Crystal & Symmetry & Case & Functional & Remark & Result \\
\hline
non-crystalline In–Ga–Zn oxide with [In]:[Ga]:[Zn] = 1:1:4 & - & O atom (of a hydroxyl; neighbours Zn at 2.20 Å (which has 6 O), In at 2.22 Å (5 O), Zn at 2.30 Å (4 O), In at 2.53 Å (5 O); H at 0.984 Å; 0.98 Å from the defect) at interstitial H (charge -1; as a hydroxyl; nearest metals Zn at 2.2 Å, Zn at 2.7 Å, In at 2.7 Å, Zn at 2.7 Å and Zn at 2.8 Å) & r2SCAN ΔSCF & a learned potential made the glass; it may ionize in a larger cell; metals trap two of the electrons, and in HSE06 such forms are almost never as stable as charge +1; without the cell's charged background, about 0.2 eV higher per unit of positive charge & core-electron binding energy shift ΔCEBE of O 1s from the O mean in the defect-free film 0.66 eV \\
amorphous InGaZnO4 (a-InGaZnO4) & - & O atom (of a hydroxyl; neighbours Zn at 1.97 Å (which has 4 O), Zn at 2.05 Å (5 O); H at 0.965 Å; 0.96 Å from the defect) at interstitial H (charge -1; as a hydroxyl; nearest metals Zn at 2.3 Å, Zn at 2.5 Å, Ga at 2.6 Å, Zn at 2.6 Å and Ga at 2.7 Å) & r2SCAN ΔSCF & a learned potential made the glass; metals trap two of the electrons, and in HSE06 such forms are almost never as stable as charge +1; without the cell's charged background, about 0.2 eV higher per unit of positive charge & core-electron binding energy shift ΔCEBE of O 1s from the O mean in the defect-free film 0.36 eV \\
a-Al2O3 on a-SiO2 & - & O atom (bonded to 1 Si at 1.59 Å and 1 Al at 1.78 Å with an angle of 132°; 2.7 Å from the defect's centre; 1.3 Å into the amorphous SiO2 from the interface) at an O vacancy (charge 0; 1.2 Å into the amorphous Al2O3 from the interface) in a stack & PBEsol ΔSCF on HSE06 geometries & atoms' shifts narrowly missed their lab check; one small model of the interface & XPS binding-energy shift of O 1s from the same atom's defect-free value -0.31 eV; initial-state contribution to the O 1s core-level shift relative to the same atom without the defect -0.03 eV; O 1s chemical shift due to final-state effects, relative to the same atom in the defect-free system -0.28 eV \\
amorphous In2O3 (a-In2O3) & - & O atom (neighbours In at 2.08 Å (which has 5 O), In at 2.11 Å (5 O), In at 2.24 Å (6 O), In at 2.29 Å (7 O); 2.52 Å from the defect) at interstitial H (charge -1; as H on metal; nearest metals In at 1.9 Å, In at 2.0 Å, In at 2.8 Å, In at 2.8 Å and In at 3.3 Å) & HSE06 ΔSCF on r2SCAN geometries & not checked against measurements; a learned potential made the glass; usually not the lowest form at this charge; without the cell's charged background, about 0.2 eV higher per unit of positive charge & core-electron binding energy shift ΔCEBE of O 1s from the O mean in the defect-free film -0.49 eV \\
orthorhombic Hf0.5Zr0.5O2(100) on amorphous SiO2 & - & O atom (bonded to 2 Zr at 2.02 to 2.23 Å and 1 Hf at 2.11 Å; 3.0 Å from the defect's centre; 1.8 Å into the orthorhombic Hf0.5Zr0.5O2 from the interface) at an O vacancy (charge 0; 0.3 Å into the orthorhombic Hf0.5Zr0.5O2 from the interface) in a stack & r2SCAN ΔSCF on HSE06 geometries & atoms' shifts narrowly missed their lab check; one small model of the interface; the alloy is an ordered stand-in & core-level O 1s binding-energy shift (relative to the mean line inside the orthorhombic Hf0.5Zr0.5O2 without the defect) -0.09 eV \\
alpha-quartz O2Si & P3_221 & vacancy–Sn defect pair (VO–SnSi), charge +2, atom: O with 1 Si at 1.63 Å and 1 Sn at 1.93 Å, 1.9 Å from the defect & HSE06 ΔSCF on r2SCAN geometries & such values missed their lab check; an unsure alignment & O 1s core-level shift (CLS) referenced to the ideal bulk crystal 1.07 eV \\
amorphous In-Ga-Zn oxide (In:Ga:Zn = 4:1:1) & - & O atom (neighbours Zn at 1.98 Å (which has 4 O), In at 2.10 Å (5 O), Zn at 2.12 Å (5 O), In at 2.26 Å (6 O); 3.82 Å from the defect) at interstitial H (charge -1; as H on metal; nearest metals In at 1.8 Å, In at 2.0 Å, In at 2.4 Å, In at 3.2 Å and In at 3.6 Å) & LAK ΔSCF on r2SCAN geometries & not checked against measurements; a learned potential made the glass; the structure isn't a minimum in HSE06; usually not the lowest form at this charge; includes a lasting rearrangement of the glass; without the cell's charged background, about 0.2 eV higher per unit of positive charge & core-electron binding energy shift ΔCEBE of O 1s from the O mean in the defect-free film -0.29 eV \\
amorphous In-Ga oxide (In:Ga = 1:1) & - & O atom (neighbours Ga at 1.84 Å (which has 5 O), In at 2.10 Å (5 O), In at 2.14 Å (6 O)), defect-free, quenched sample 2 & HSE06 ΔSCF on r2SCAN geometries & not checked against measurements; a learned potential made the glass & core-electron binding energy shift ΔCEBE of O 1s from the O mean in the defect-free film 0.11 eV \\
amorphous Si3N4 bearing 4.3 NH2 groups and 4.3 NH groups per square nanometer & - & O atom (in C6MoO6; bonded to C, and to Si of the surface) of reacted Mo(CO)6 (turned into C6H2MoNO6 (with NH2 from the slab, on Si)), coverage 0.86 per nm² & PBEsol ΔSCF on r2SCAN+rVV10 geometries & not checked against measurements; one small patch, and a learned potential made the glass; the surface is metastable, as it has a lower form; other products may be lower & core-level O 1s binding-energy shift (relative to O bonded to C in gaseous hexacarbonylmolybdenum) -3.21 eV \\
amorphous HfO2 on amorphous SiO2 & - & O atom (bonded to 2 Hf at 1.92 to 1.94 Å with an angle of 152°; 1.1 Å into the amorphous HfO2 from the interface) in a stack & r2SCAN ΔSCF on HSE06 geometries & atoms' shifts narrowly missed their lab check; one small model of the interface & O 1s chemical shift from the average binding energy in the bulk-like region of the amorphous HfO2 -0.51 eV \\
pristine NiAl(110) & - & O atom (in CO; bonded to C) of reacted Cr(CO)6 (split into C5CrO5 (on Al and Ni) and CO (on Ni)), coverage 1.08 per nm² & RPBE ΔSCF on r2SCAN+rVV10 geometries & not checked against measurements; other products may be lower & O 1s binding energy shift relative to O bonded to C in gas-phase Cr(CO)6 (work function of the adsorbate-free surface added) -2.79 eV \\
hydroxylated monoclinic ZrO2(-111), with 4.5 bridging OH per nm² & - & O atom (in C9H17N2O3Zr; bonded to 2 O) of the adsorbed product of the step O-Zr(C5H5)(NMe2)2* + O3 → O-Zr(NMe2)2(C5H5O3)* (earlier: ZrCp(NMe2)3 binds at O-H and loses NMe2 as HNMe2), coverage 0.75 per nm² & HSE06 ΔSCF on r2SCAN+rVV10 geometries & not checked against measurements; the product may have lower forms; less sure, as electrons probably drifted into a level that the hole pulls down & core-level O 1s binding-energy shift (relative to O bonded to 2 O in gaseous O3) -8.15 eV \\
a-GaZnO (Ga:Zn = 1:5) & - & O atom (of those within 4 Å) whose 1s level changes most at an O vacancy (charge 0) & HSE06 ΔSCF on r2SCAN geometries & not checked against measurements; a learned potential made the glass & ΔEB(O 1s) relative to the O average in the defect-free film (mean of 8 sites) -0.30 eV; O 1s BE shift vs. the defect-free film's O mean (lowest of 8 sites) -0.90 eV; O 1s BE shift vs. the defect-free film's O mean (highest of 8 sites) 0.33 eV; 1σ spread of the O 1s core-level binding-energy shift over 8 sites 0.41 eV \\
In-terminated InP(001) capped with HfO2 & - & O atom (bonded to 4 Hf at 2.08 to 2.24 Å; 4.0 Å into the amorphous HfO2 from the interface) in a stack & PBEsol ΔSCF on HSE06 geometries & atoms' shifts narrowly missed their lab check; one small model of the interface & O 1s chemical shift from the average binding energy in the bulk-like region of the amorphous HfO2 0.37 eV; initial-state O 1s CLS (vs. a-HfO2 interior average) 0.27 eV; final-state part of the O 1s CLS (vs. a-HfO2 interior mean) 0.10 eV \\
non-crystalline In–Ga–Zn oxide with [In]:[Ga]:[Zn] = 1:4:1 & - & O atom (neighbours Ga at 1.86 Å (which has 4 O), Ga at 2.02 Å (6 O), Ga at 2.13 Å (5 O), Ga at 2.20 Å (4 O); 2.82 Å from the defect) at an O vacancy holding two H (charge 0; as two H on metals; the missing O was bonded to 1 In and 2 Ga; nearest metals Ga at 2.1 Å, Ga at 2.4 Å, In at 2.5 Å, Ga at 2.9 Å and Ga at 3.3 Å) & HSE06 ΔSCF on r2SCAN geometries & not checked against measurements; a learned potential made the glass & core-electron binding energy shift ΔCEBE of O 1s from the O mean in the defect-free film -0.12 eV \\
non-crystalline In–Ga–Zn oxide with [In]:[Ga]:[Zn] = 10:1:1 & - & O atom (of those within 4 Å) whose 1s level changes most at an O vacancy holding two H (charge 0) & HSE06 ΔSCF on r2SCAN geometries & not checked against measurements; a learned potential made the glass & ΔEB(O 1s) relative to the O average in the defect-free film (mean of 4 sites) -0.07 eV; O 1s BE shift vs. the defect-free film's O mean (lowest of 4 sites) -0.73 eV; O 1s BE shift vs. the defect-free film's O mean (highest of 4 sites) 0.38 eV; 1σ spread of the O 1s core-level binding-energy shift over 4 sites 0.47 eV \\
monoclinic Ga2O3 & - & H–C defect pair (H_i–C_O), charge -1, on the O site with 3 Ga at 1.84 to 1.94 Å, atom: O with 4 Ga at 1.83 to 2.19 Å, 2.8 Å from the defect & PBEsol ΔSCF on r2SCAN geometries & such values missed their lab check & ΔEB(O 1s) relative to the same site in the perfect lattice -0.87 eV; O 1s XPS chemical shift vs. the mean of all oxygen sites in the defect-free crystal -0.76 eV \\
a-SiO2 on a-InGaZnO4 & - & O atom (bonded to 1 H at 0.97 Å, 2 Zn at 2.05 to 2.15 Å and 1 In at 2.30 Å; bonded to the added H; 5.2 Å into the amorphous InGaZnO4 from the interface) at interstitial H (charge +1; 6.0 Å into the amorphous InGaZnO4 from the interface) in a stack & HSE06 ΔSCF & atoms' shifts narrowly missed their lab check; one small model of the interface & XPS binding-energy shift of O 1s from the same atom's defect-free value 2.23 eV \\
non-crystalline In–Ga–Zn oxide with [In]:[Ga]:[Zn] = 2:1:1 & - & O atom (neighbours In at 2.09 Å (which has 5 O), In at 2.16 Å (6 O), Zn at 2.33 Å (5 O), In at 2.38 Å (6 O); 2.59 Å from the defect) at interstitial H (charge -1; as H on metal; nearest metals Ga at 1.6 Å, Zn at 2.4 Å, In at 2.7 Å, In at 3.3 Å and In at 3.3 Å) & r2SCAN ΔSCF & not checked against measurements; a learned potential made the glass; usually not the lowest form at this charge; without the cell's charged background, about 0.2 eV higher per unit of positive charge & core-electron binding energy shift ΔCEBE of O 1s from the O mean in the defect-free film -0.96 eV \\
HfO2 on Si(001) & - & O atom (bonded to 3 Hf at 2.03 to 2.16 Å; 7.2 Å into the amorphous HfO2 from the interface) in a stack & HSE06 ΔSCF & atoms' shifts narrowly missed their lab check; one small model of the interface & O 1s chemical shift from the average binding energy in the bulk-like region of the amorphous HfO2 -0.25 eV \\
non-crystalline In–Ga–Zn oxide with [In]:[Ga]:[Zn] = 2:3:1 & - & O atom (neighbours Zn at 1.96 Å (which has 4 O), Zn at 2.02 Å (4 O), In at 2.15 Å (5 O), In at 2.20 Å (5 O)), defect-free, quenched sample 1 & LAK ΔSCF on r2SCAN geometries & not checked against measurements; a learned potential made the glass & core-electron binding energy shift ΔCEBE of O 1s from the O mean in the defect-free film 0.09 eV \\
non-crystalline In–Ga–Zn oxide with [In]:[Ga]:[Zn] = 4:2:3 & - & O atom (neighbours Zn at 1.87 Å (which has 4 O), In at 2.06 Å (5 O), In at 2.08 Å (6 O)), defect-free, quenched sample 2 & r2SCAN ΔSCF & not checked against measurements; a learned potential made the glass & core-electron binding energy shift ΔCEBE of O 1s from the O mean in the defect-free film -0.50 eV \\
pristine GaAs(110) & - & O atom (bonded to H and C, and to Ga of the surface) of intact adsorbed MeOH, coverage 0.74 per nm² & PBEsol ΔSCF on r2SCAN+rVV10 geometries & not checked against measurements & O 1s core-level shift (CLS) with respect to O bonded to H and C in gas-phase MeOH -0.66 eV \\
monoclinic HfO2 & - & Hf-site Zr (ZrHf), charge 0, atom: O with 2 Hf at 2.04 to 2.13 Å and 1 Zr at 2.06 Å, 2.1 Å from the defect & HSE06 ΔSCF on r2SCAN geometries & such values missed their lab check & ΔEB(O 1s) relative to the same site in the perfect lattice -0.01 eV; O 1s XPS chemical shift vs. the mean of all oxygen sites in the defect-free crystal -0.27 eV \\
non-crystalline In–Ga–Zn oxide with [In]:[Ga]:[Zn] = 5:1:3 & - & O atom (of a hydroxyl; neighbours In at 2.20 Å (which has 6 O), In at 2.29 Å (5 O); H at 0.982 Å; 0.98 Å from the defect) at interstitial H (charge -1; as a hydroxyl; nearest metals In at 2.5 Å, In at 2.6 Å, In at 2.6 Å, In at 2.7 Å and Zn at 3.4 Å) & LAK ΔSCF on r2SCAN geometries & a learned potential made the glass; it may ionize in a larger cell; metals trap two of the electrons, and in HSE06 such forms are almost never as stable as charge +1; includes a lasting rearrangement of the glass; without the cell's charged background, about 0.2 eV higher per unit of positive charge & core-electron binding energy shift ΔCEBE of O 1s from the O mean in the defect-free film 1.05 eV \\
pristine RuAl(110) & - & O atom (in C3H9OSi; bonded to Si, and to 2 Al and Ru of the surface) of reacted SiMe3(OMe) (split into C3H9OSi (on Al and Ru) and CH3 (on Al and Ru)), coverage 1.00 per nm² & PBEsol ΔSCF on r2SCAN+rVV10 geometries & not checked against measurements; other products may be lower & core-level O 1s binding-energy shift (relative to O bonded to C and Si in gaseous SiMe3(OMe), after adding the adsorbate-free surface's work function) -1.43 eV \\
amorphous In-Ga-Zn oxide (In:Ga:Zn = 5:1:6) & - & O atom (neighbours Zn at 1.95 Å (which has 4 O), Zn at 1.98 Å (4 O), Zn at 1.99 Å (3 O), Zn at 2.00 Å (4 O); 2.34 Å from the defect) at an O vacancy (charge 0; the missing O was bonded to 1 In and 3 Zn; nearest metals In at 1.5 Å, Zn at 1.8 Å, Zn at 1.9 Å, Zn at 2.6 Å and Zn at 3.0 Å) & r2SCAN ΔSCF & not checked against measurements; a learned potential made the glass & core-electron binding energy shift ΔCEBE of O 1s from the O mean in the defect-free film 0.38 eV \\
SiO2 on Si0.75Ge0.25(001) strained to Si & - & O atom (bonded to 1 H at 0.97 Å and 2 Si at 1.73 to 1.89 Å; bonded to the added H; 0.9 Å into the amorphous SiO2 from the interface) at interstitial H (charge +1; 1.4 Å into the amorphous SiO2 from the interface) in a stack & HSE06 ΔSCF & atoms' shifts narrowly missed their lab check; one small model of the interface; the alloy is an ordered stand-in & XPS binding-energy shift of O 1s from the same atom's defect-free value 3.54 eV \\
corundum (Al2O3) & - & O-site S (SO), charge 0, atom: O with 4 Al at 1.83 to 2.09 Å, 2.7 Å from the defect & r2SCAN ΔSCF & such values missed their lab check & O 1s core-level shift (CLS) referenced to the ideal bulk crystal -0.35 eV; O 1s BE shift due to initial-state effects, relative to the perfect lattice -0.19 eV; screening contribution to the O 1s binding-energy shift with respect to the pristine crystal -0.16 eV \\
hydroxyl-covered wurtzite-type ZnO(0001) bearing 5.6 bridge-bonded OH groups per square nanometer & - & O atom (in ClMoO2; bonded to Mo) of the adsorbed product of the step O-H* + MoO2Cl2 → O-MoO2Cl* + HCl, coverage 0.92 per nm² & r2SCAN ΔSCF on r2SCAN+rVV10 geometries & not checked against measurements; the slab has an unscreened polarization field; the product may have lower forms; less sure, as electrons probably drifted into a level that the hole pulls down & chemical shift ΔEb of the oxygen 1s binding energy relative to oxygen bonded to molybdenum in MoO2Cl2 vapour -4.37 eV; final-state term of ΔBE(O 1s) vs. gas-phase MoO2Cl2 (reference O bonded to Mo) -1.38 eV \\
diamond cubic Si & Fd-3m & Te on Si's site next to interstitial O, charge +2, atom: O with 2 Si at 1.60 to 1.63 Å, part of the defect & r2SCAN ΔSCF & such values missed their lab check; one k-point can split like atoms by about 0.3 eV & O 1s core-level binding energy shift relative to interstitial O in charge state 0 0.92 eV; initial-state component of the O 1s XPS chemical shift, referenced to the oxygen interstitial in the 0 charge state 0.92 eV; final-state contribution to the O 1s core-level shift relative to interstitial O in charge state 0 0.00 eV \\
Al2O3-on-Al0.25Ga0.75N heterostructure with (0001) substrate orientation & - & O atom (bonded to 2 Al at 1.71 to 1.72 Å with an angle of 137°; 5.1 Å from the defect's centre; 1.5 Å into the amorphous Al2O3 from the interface at the N face (000-1) of Al0.25Ga0.75N) at an O vacancy (charge 0; 1.1 Å into the amorphous Al2O3 from the interface at the N face (000-1) of Al0.25Ga0.75N) in a stack & HSE06 ΔSCF & atoms' shifts narrowly missed their lab check; one small model of the interface; the glass has partly ordered; atoms move off their sites & XPS binding-energy shift of O 1s from the same atom's defect-free value 0.05 eV \\